Pt3Ge2 in Cmcm was studied in LAK (remark: not checked against measurements; the lattice has imaginary phonons at 295 K in one or more functionals), where its areal ballistic conductance for transport normal to the (001) plane equals 0.517 ×10¹⁵ S/m², its areal ballistic conductance for transport normal to the (100) plane equals 0.735 ×10¹⁵ S/m², its areal ballistic conductance for transport normal to the (010) plane equals 0.506 ×10¹⁵ S/m², its areal ballistic conductance for transport normal to the (110) plane equals 0.716 ×10¹⁵ S/m², its areal ballistic conductance for transport normal to the (101) plane equals 0.689 ×10¹⁵ S/m² and its areal ballistic conductance for transport normal to the (011) plane equals 0.515 ×10¹⁵ S/m².
Within PBEsol, LiIr3 in Imm2 (remark: not checked against measurements) is found to have an areal ballistic conductance for transport normal to the (111) plane of 1.11 ×10¹⁵ S/m² and an orientation-averaged ballistic conductance per unit area of 0.980 ×10¹⁵ S/m².
Nb3B4 in Immm was studied in RPBE (remark: not checked against measurements), where its areal ballistic conductance for transport normal to the (001) plane equals 0.620 ×10¹⁵ S/m², its areal ballistic conductance for transport normal to the (100) plane equals 0.809 ×10¹⁵ S/m², its areal ballistic conductance for transport normal to the (010) plane equals 0.721 ×10¹⁵ S/m², its areal ballistic conductance for transport normal to the (110) plane equals 0.726 ×10¹⁵ S/m², its areal ballistic conductance for transport normal to the (101) plane equals 0.802 ×10¹⁵ S/m² and its areal ballistic conductance for transport normal to the (011) plane equals 0.717 ×10¹⁵ S/m².
ScPtGa in Pnma was studied in LAK (remark: not checked against measurements), where its areal ballistic conductance for transport normal to the (001) plane equals 0.387 ×10¹⁵ S/m², its areal ballistic conductance for transport normal to the (100) plane equals 0.636 ×10¹⁵ S/m², its areal ballistic conductance for transport normal to the (010) plane equals 0.525 ×10¹⁵ S/m², its areal ballistic conductance for transport normal to the (110) plane equals 0.603 ×10¹⁵ S/m², its areal ballistic conductance for transport normal to the (101) plane equals 0.587 ×10¹⁵ S/m² and its areal ballistic conductance for transport normal to the (011) plane equals 0.500 ×10¹⁵ S/m².
Within HSE06, LuAlSi in Cmcm (remark: not checked against measurements) is found to have an areal ballistic conductance for transport normal to the (001) plane of 0.363 ×10¹⁵ S/m², an areal ballistic conductance for transport normal to the (100) plane of 0.527 ×10¹⁵ S/m², an areal ballistic conductance for transport normal to the (010) plane of 0.289 ×10¹⁵ S/m², an areal ballistic conductance for transport normal to the (110) plane of 0.500 ×10¹⁵ S/m², an areal ballistic conductance for transport normal to the (101) plane of 0.471 ×10¹⁵ S/m² and an areal ballistic conductance for transport normal to the (011) plane of 0.358 ×10¹⁵ S/m².